{"compound": "ZrCoSi", "space_group": "Pnma, orthorhombic", "method": "DFT-r2SCAN", "remark": "the magnetic order is undecided", "largest atomic moment [μB]": 0.84, "magnetisation [T]": 0.21, "size of the spin polarisation at Fermi level [%]": 15, "lead of parallel spins over the best other order [meV per magnetic atom]": 1}
{"compound": "CuMnP2O7", "space_group": "C2, monoclinic", "method": "r2SCAN+U", "largest atomic moment [μB]": 4.10, "magnetisation [T]": 0.00, "lead of parallel spins over the best other order [meV per magnetic atom]": -28}